DFT results

Zn3HgS4 (space group P-43m) by SCAN+rVV10 → ΔH_mix relative to ZnS (F-43m) and HgS (F-43m) 15.72 meV atom⁻¹